DFT results

* CaAl2O4 (monocalcium aluminate) (P21/m, no. 11), Vac_Ca migration, ion charge: 2, path: the easiest: r²SCAN on a learned potential's paths migration energy barrier 1.39 eV
* HfO2 (Pca21), V migration by the interstitial mechanism, polar orthorhombic, charge +2, unpaired electrons: 3: HSE (remark: r2SCAN's barrier changed by +0.32 eV from the smaller supercell to the larger, so it may not be converged in the cell's size) E_mig along [0 0 1] 3.09 eV
* ZrO2 (zirconia), migration of the Sn_Zr–Vac_Zr pair, monoclinic, net charge -4: HSE (remark: this method missed its lab check) migration energy Em parallel to [0 0 1] 2.43 eV
* BAs (boron arsenide) (F-43m, no. 216), interstitial C (C_i) diffusion, zinc-blende, net charge 0, unpaired electrons: 2: HSE (remark: If the spin changes on the way, to 0 unpaired electrons, the barrier in r2SCAN could be as low as 0.84 eV; If the spin changes on the way, to 0 unpaired electrons, the barrier in HSE06 could be as low as 0.78 eV) 3D migration barrier 1.05 eV